## solid Cr(C2HF2N)(CO)5 (C2HF2N has SMILES [C-]#[N+]C(F)F), molecular crystal, space group P-1, 2 formula units per primitive cell
r2SCAN+rVV10//rev-vdW-DF2 results
remark: the same calculation in rev-vdW-DF2 missed its lab check on differences between like compounds
static sublimation energy (no vibrations): 104.7 kJ/mol
sublimation enthalpy at 298 K: 98.8 kJ/mol

## solid Ta(C5H15N2Si)(NtBu)(NMe2)2 (C5H15N2Si has SMILES CN(C)[N-][Si](C)(C)C), molecular crystal in the P21/c structure, primitive cell of 8 formula units
PBE0-D4//rev-vdW-DF2 results
remark: the same calculation in rev-vdW-DF2 missed its lab check on differences between like compounds
static sublimation energy (no vibrations): 95.3 kJ/mol
sublimation enthalpy at 298 K (estimated as the static energy minus 2RT): 90.4 kJ/mol
D4 dispersion part of the static sublimation energy: 110.8 kJ/mol

## solid Mg(C14H29N2Si)2 (C14H29N2Si has SMILES C[Si](C)(CN1CCCCC1)[N-]C1CCCCC1), molecular crystal, space group P2/c, 4 formula units per primitive cell
r2SCAN-D4//rev-vdW-DF2 results
remark: the same calculation in rev-vdW-DF2 missed its lab check on differences between like compounds
static sublimation energy (no vibrations): 151.5 kJ/mol
sublimation enthalpy at 298 K (estimated as the static energy minus 2RT): 146.6 kJ/mol
D4 dispersion part of the static sublimation energy: 111.7 kJ/mol

## solid Cr(C5H5)(allyl)(CO)2, molecular crystal in P21/c with Z = 8 in the primitive cell, ordered approximant of a disordered structure
PBE0-D4//rev-vdW-DF2 results
remark: the same calculation in rev-vdW-DF2 missed its lab check on differences between like compounds
static sublimation energy (no vibrations): 82.3 kJ/mol
sublimation enthalpy at 298 K: 76.4 kJ/mol
D4 dispersion part of the static sublimation energy: 82.0 kJ/mol

## solid Os(C5Me5)(C6H9O) (C6H9O has SMILES C=C(C)C=C(C)[O-]), P212121 molecular solid, Z(prim) = 4, packing assumed isostructural with the Ru analogue (hypothetical)
r2SCAN+rVV10//rev-vdW-DF2 results
remark: the same calculation in rev-vdW-DF2 missed its lab check on differences between like compounds
static sublimation energy (no vibrations): 120.9 kJ/mol
sublimation enthalpy at 298 K (estimated as the static energy minus 2RT): 115.9 kJ/mol